DFT results

According to PBEsol+DMFT, CaMn2As2 [P-3m1] (+2% biaxial strain in the (0001) plane) (remark: not the ground state) has a largest long-lived d-shell local moment in the paramagnetic state of 4.100 μ_B and a max. instantaneous d moment of 4.174 μ_B. At the PBEsol+DMFT level, Hf2TaTiN2 [#38] shows a largest long-lived d-shell local moment in the paramagnetic state of 0.070 μ_B, a max. instantaneous d moment of 1.500 μ_B and a quasiparticle mass enhancement 1/Z of 1.046.